Computed values

Calculations on Hg2PI2 (P-1, no. 2) with DFT (LDA) (remark: doubtful) yield a mean electron effective mass of 0.46 electron masses.

Calculations on magnesium metaborate (Cccm, no. 66) with SevenNet-l3i5 (machine-learned potential) (remark: without LO-TO splitting) yield a highest zone-center phonon frequency of 1163 cm⁻¹.